Calculated properties

AlN, B-B pair (BAl–BAl), charge -1, spin 1/2, about C1 symmetry, nucleus: Al with 4 N at 1.88 to 2.01 Å, 3.18 Å from the atom with the most spin
functional: PBEsol on HSE06 geometries
remark: this charge is never the stable one; the isotropic part lacks core polarization
²⁷Al isotropic hyperfine coupling constant: 93.9 MHz
²⁷Al dipolar hyperfine coupling b (A_∥ = a_iso + 2b): 2.83 MHz